1. pristine tungsten (110) substrate, surface W atom (bonded to H and 10 W, and to Ta of the adsorbate; 0.1 Å above the adsorbate-free surface's top heavy atom) beside intact adsorbed Ta(NMe2)5, coverage = 0.88/nm2: PBEsol ΔSCF on r²SCAN+rVV10 geometries (remark: its lab check passed, but had no case like this; partly dissociated, with a bond stretched by over 18%; at best metastable, as a reacted form is lower) core-level W 4f7/2 binding energy (from the Fermi level, calibrated to one measured line) 31.23 eV, core-level W 4f7/2 binding-energy shift (relative to the substrate's own line) -0.17 eV